Calculated properties

With harmonic transition-state theory on r2SCAN+rVV10//rev-vdW-DF2, we obtain for surface decomposition of AlBr2* to AlBr* + Br* on the Al termination of Al3Ta(110) (remark: the same calculation in rev-vdW-DF2 missed its lab check on barriers; the surface itself rearranges) a log10 of the backward rate constant in site⁻¹ s⁻¹ at 300 °C and unit coverages of 11.7.
Calculations on a 6-atom Au cluster on α-cristobalite SiO2(101) with 4.9 single silanols per nm² (unreacted with the surface) with r2SCAN+rVV10 (remark: this method missed its lab check; the flat form isn't level) yield an energy of the heaped or upright form less the flat-lying form of -0.50 eV.
With r2SCAN-D4/SMD//B3LYP-D4, we obtain for the aqueous cleavage of the Si-N bond of Si(OH)3-NHSiF3 (a cluster model of silicon nitride) by OH⁻ (3 further explicit waters, etchant at 1 mol/L, associative path) (remark: this method missed its lab check) a free energy of the product complex with respect to the isolated reactants at 25 °C of -43.4 kJ mol⁻¹.
With ωB97M-V//ωB97X-D3(BJ), we obtain for gaseous TeS (name: tellurium monosulfide) a spin degeneracy of the electronic ground state of 3.